With SCAN0, we obtain for NaClF in I4/mmm (-1.6% biaxial strain in the (110) plane) (remark: doubtful: the cell may not be fully relaxed) a calculated minimum direct energy gap of 4.883 eV.